crystal & symmetry & case & theory & remark & calculated E_g [eV] & observed \\
\hline
Au2O3(0 1 0) slab & Fdd2 & 6.4 Å thick layer & GGA-PBEsol & doubtful: the gap is so narrow that the bands may be crossed or inverted & 0.13 & - \\
ordered Sn0.5Ge0.5O2 & Pmn21 & - & HSE & - & 2.82 & - \\
K3P(0001) slab & P63/mmc & 10.1 Å thick layer & HSE & - & 0.72 & - \\
InLiTe2 & P3m1 & - & HSE06+D3(BJ) & - & 0.69 & InLiTe2 (chalcopyrite, I-42d): band gap = 1.46 eV \\